Computed values

Compound, Symmetry, System, Theory, Remark, Result
amorphous In-Ga-Zn oxide (In:Ga:Zn = 5:1:3), -, "Zn atom (bonded to 4 O; 2.94 Å from the defect) at interstitial H (charge -1; as H on metal; nearest metals Zn at 1.6 Å, Zn at 1.7 Å, Zn at 2.9 Å, In at 2.9 Å and Ga at 3.0 Å)", HSE06 on r²SCAN geometries, such values missed their lab check; a learned potential made the glass; usually not the lowest form at this charge, ⁶⁷Zn quadrupole coupling constant (C_Q) -23.0 MHz
OsZrSi, "Pnma, no. 62", "r2SCAN structure, axes b < a < c", r²SCAN + spin-orbit coupling + Boltzmann transport with a constant mean free path, "not checked against measurements; it has a gap, or nearly one, in some functional, so may be no metal", transverse orbital magnetoresistance Δρ/ρ at Bλ = 100 T nm (averaged over three axes) 3.0 %; transverse orbital magnetoresistance Δρ/ρ at Bλ = 1000 T nm (averaged over three axes) 110 %; three-axis-averaged longitudinal orbital magnetoresistance at Bλ = 100 T·nm 0.36 %; three-axis-averaged longitudinal orbital magnetoresistance at Bλ = 1000 T·nm 4.7 %
3C-SiC (F-43m) with P on 3.7% of the C sites (1.8×10²¹ cm⁻³), -, "periodic array of neutral dopants, at the undoped r2SCAN lattice, no spin-orbit coupling", HSE06 on r²SCAN geometries, this method missed its lab check, "rigid-band conductivity effective mass of the pure host at the same free-electron density 0.371 m_e; ħω_p (unscreened, undoped host in the RBA, equal electron density) 2.58 eV"
gaseous RhBr, -, name: rhodium monobromide, ωB97X-D3(BJ), -, ZPE 0.016 eV; harmonic vibrational wavenumber 262 cm-1
"C-substituted InP (F-43m, 3.7% C occupancy on the P site, 7.3×10²⁰ cm⁻³)", -, "periodic array of neutral dopants, at the undoped r2SCAN+rVV10 lattice, no spin-orbit coupling", TASK on r²SCAN geometries, not checked against measurements, conduction band edge shift ΔEc on doping (lowest split level) -0.165 eV; unfolding weight of the lowest-energy CBM sublevel 84 %; ΔE of the second-lowest split CBM level (doped minus undoped) 0.483 eV; spectral weight of the second-lowest level of the split conduction band edge 14 %
fluorinated (-111)-oriented slab of monoclinic ZrO2 with 18.0 × 10¹⁴ fluorine atoms per cm², -, "ligand transfer F* + GaCl3 → Cl* + GaFCl2, which hands Cl to a top Zr atom (originally bonded to 5 F and 3 O), 1.33 nm² cell", ωB97M-V//r²SCAN+rVV10, "not checked against measurements; other bonds change too; the starting site has a lower form; the surface is metastable, as it has a lower form", "ΔE (separated reactants → separated products) 0.77 eV; energy of the adsorbed products relative to the separated reactants, before desorption -0.60 eV; E_des of the gaseous product 1.37 eV"
L12 Ir3Zr, -, -, HSE, not checked against measurements, "AFS (sum of spin-up and spin-down) 32.5 Å⁻²; average carrier speed at the Fermi level 7.94 ×10⁵ m/s; g(EF), electronic density of states per atom at the Fermi level 0.472 states/(eV atom)"
rutile titania, "P4_2/mnm, no. 136", "interstitial As atom (As_i), with the pure elements as reservoirs", r²SCAN with HSE06 band edges, a lower state may be missing; an unsure finite-size correction; not checked against measurements, formation energy with the Fermi level at midgap -1.06 eV; stable charge state q at midgap EF 5 e
W cluster with 6 atoms on W(110), -, unreacted with the surface, r²SCAN+rVV10, this method missed its lab check, energy of the heaped or upright form less the flat-lying form 2.07 eV
amorphous In-Ga oxide (In:Ga = 1:5), -, "Ga atom (bonded to 4 O at 1.83 to 1.86 Å) (the highest in coupling of 3 such), defect-free, quenched sample 2", LAK on r²SCAN geometries, such values missed their lab check; a learned potential made the glass, NQCC C_Q for Ga-71 21.3 MHz
gas-phase dissociation SiI(OMe)⁻ → Si(OMe) + I⁻, -, -, ωB97M-V//ωB97X-D3(BJ), not checked against measurements, 0 K dissociation energy 0.96 eV
reaction Ru(dmpd)* + H* → Ru* + Hdmpd* on Ru(0001), -, "Hdmpd: 2,4-dimethyl-1,3-pentadiene, dmpd: 2,4-dimethylpentadienyl", r²SCAN+rVV10//rev-vdW-DF2, "the same calculation in rev-vdW-DF2 missed its lab check; the saddle is only one stage's, and another may be higher; DFT didn't follow the whole path", activation barrier from reactants adsorbed at infinite separation 1.37 eV